Computed values

formula  space group  system  functional  result  experiment
CuZn2Ge  P63/mmc  -  OFR2  density of states within about 0.2 eV of the Fermi energy 0.326 states/eV per atom  -
FeGa  Pm-3m  -  r2SCAN  density of states within about 0.2 eV of the Fermi energy 0.981 states/eV per atom; mean Fermi velocity ⟨v_F⟩ 3.672 10⁵ m/s; spin polarisation in the vicinity of the Fermi level -72.79 %; maximum local spin moment 2.459 μ_B  -
TiAu4  I4/m  +1.5% uniaxial strain along [100]  PBEsol  density of states within about 0.2 eV of the Fermi energy 0.643 states/eV per atom; elastic strain energy 1.039 meV atom⁻¹; σ (uniaxial, tension positive) 1.454 GPa  -
SnPbGe3Si3  Pm  +1% biaxial strain in the (001) plane  PBEsol+SOC  density of states within about 0.2 eV of the Fermi energy 0.071 states/eV per atom  -
Mn2Ge  P63/mmc  +4.5% shear strain between [0001] and [11-20]  r2SCAN+rVV10  density of states within about 0.2 eV of the Fermi energy 0.467 states/eV per atom; spin polarisation in the vicinity of the Fermi level -13.81 %; maximum local spin moment 3.418 μ_B; elastic strain energy 5.020 meV atom⁻¹; shear stress τ 2.624 GPa  -
Zr2TiMoN4  I4/mmm  -  HSE06  density of states within about 0.2 eV of the Fermi energy 0.512 states/eV per atom  -
Cu3Au-type VPt3  -  -1% uniaxial strain along [111]  PBEsol  density of states within about 0.2 eV of the Fermi energy 1.062 states/eV per atom; spin polarisation in the vicinity of the Fermi level 73.84 %; maximum local spin moment 1.423 μ_B; elastic strain energy 1.798 meV atom⁻¹; σ (uniaxial, tension positive) -4.047 GPa  unstrained VPt3 (phase not stated): ordered moment = 1 μB (for V, 1.7 K, atomically ordered)
Ga3SeS  P2/m  -  optB88-vdW  density of states within about 0.2 eV of the Fermi energy 0.264 states/eV per atom  -
Ti3C  R-3c  on the lattice of Ti3O  HSE06  density of states within about 0.2 eV of the Fermi energy 0.357 states/eV per atom  -
CrB-type NbB  Cmcm  +3% shear strain between [001] and [010]  SCAN+rVV10  density of states within about 0.2 eV of the Fermi energy 0.223 states/eV per atom; mean Fermi velocity ⟨v_F⟩ 6.196 10⁵ m/s; elastic strain energy 6.224 meV atom⁻¹; shear stress τ 5.807 GPa  -
Sr2Rh  Fm-3m  -  optB88-vdW  density of states within about 0.2 eV of the Fermi energy 0.917 states/eV per atom; mean Fermi velocity ⟨v_F⟩ 3.481 10⁵ m/s  -
InAlS2  I4/mcm  -  r2SCAN  density of states within about 0.2 eV of the Fermi energy 0.036 states/eV per atom  -
Pd5Sn  C2/m  -1.5% biaxial strain in the (010) plane  r2SCAN+SOC  density of states within about 0.2 eV of the Fermi energy 0.573 states/eV per atom  -
ZnMoN2  P63mc  -  MS1  density of states within about 0.2 eV of the Fermi energy 0.024 states/eV per atom  -
Cu3Au-type Pt3In  -  -  BEEF-vdW  density of states within about 0.2 eV of the Fermi energy 0.819 states/eV per atom; mean Fermi velocity ⟨v_F⟩ 3.760 10⁵ m/s  -
Ti3Rh  Pm-3m  -  r2SCAN  density of states within about 0.2 eV of the Fermi energy 1.553 states/eV per atom; mean Fermi velocity ⟨v_F⟩ 2.582 10⁵ m/s  -
Ag2IrNiCu2Al2  P-4m2  -  BLYP  density of states within about 0.2 eV of the Fermi energy 0.360 states/eV per atom  -
HfTaW2C4  Cmmm  -  MS0  density of states within about 0.2 eV of the Fermi energy 0.339 states/eV per atom  -
Ca2FeCo3Si2P2  C2  +1.2% biaxial strain in the (001) plane  mTASK  density of states within about 0.2 eV of the Fermi energy 0.409 states/eV per atom  -
Ti2VCu  P42/mmc  -  r2SCAN+SOC  density of states within about 0.2 eV of the Fermi energy 0.835 states/eV per atom  -
PtAg5  P4/mmm  -  mBEEF  density of states within about 0.2 eV of the Fermi energy 0.324 states/eV per atom  -
InGa2  Fd-3m  -  PBEsol+SOC  density of states within about 0.2 eV of the Fermi energy 0.435 states/eV per atom  -
MgNbCu4  F-43m  -  r2SCAN  density of states within about 0.2 eV of the Fermi energy 0.735 states/eV per atom; unscreened plasma energy averaged over polarisation directions 3.373 eV; directionally averaged resistivity–mean free path product 13.76 10⁻¹⁶ Ω m²  -
TiPtS2Se2  P3m1  -3% uniaxial strain along [1-100]  LDA  density of states within about 0.2 eV of the Fermi energy 0.203 states/eV per atom  -